At the HSE06 ΔSCF on r2SCAN+rVV10 geometries level, a surface Al atom (bonded to 3 O, and to Cl of the adsorbate; 0.5 Å above the adsorbate-free surface's top heavy atom) beside the adsorbed product of the step BCl3 → BCl2* + Cl* on clean α-Al2O3(0001) (coverage 0.73 per nm²) (remark: its lab check passed, but had no case like this; the product may have lower forms) shows an Al 2p3/2 binding energy shift relative to the substrate peak of -0.56 eV.